DFT results

Calculations on Sn(NMe2)4 adsorbed on α-cristobalite SiO2(101) with 2.4 OSiMe3 and 2.4 OH per nm² (coverage 0.61 per nm², reacted: split into SnC4H12N2 (unbound), C2H6N (on Si) and C3H9N (with CH3 from the surface, unbound), 2 Sn-N bonds opened) with r²SCAN+rVV10 (remark: not checked against measurements; one of several forms of this termination; other products may be lower) yield an E_ads for reactive adsorption from the gas phase (negative if exothermic) of -1.45 eV.
With RPBE-D3//r²SCAN+rVV10, we obtain for HCl adsorbed on bare Si(111), with adatoms and rest atoms (2×2) (coverage 0.65 per nm², reacted: split into Cl (on Si) and H (on Si), 1 Cl-H bond opened) (remark: the same calculation in r2SCAN+rVV10 missed its lab check; other products may be lower) an E_ads for reactive adsorption from the gas phase (negative if exothermic) of -2.33 eV.